Calculated properties

formula & system & functional & remark & ⁴⁷Ti QCC [MHz] \\
\hline
beta-silicon nitride & H_i–Ti_Si pair, charge -2, spin 1/2, about Cs symmetry, nucleus: Ti with 1 H at 1.78 Å and 4 N at 1.93 to 2.07 Å, part of the defect and with the most spin & r²SCAN on HSE06 geometries & not checked against measurements & -48.3 \\
rutile titania & Va_O–Al_Ti pair, charge 0, spin 1/2, about C1 symmetry, nucleus: Ti with 6 O at 1.99 to 2.08 Å, with the most spin & r²SCAN on HSE06 geometries & not checked against measurements & 20.6 \\